{"compound": "AsGa", "system": "B on the As site, charge 0, atom: As with 4 Ga at 2.40 to 2.49 Å, 4.4 Å from the defect", "method": "HSE06 ΔSCF on r2SCAN geometries", "remark": "such values missed their lab check; one k-point can split like atoms by about 0.3 eV", "As 3d core-level binding energy shift from the defect-free crystal [eV]": 0.21}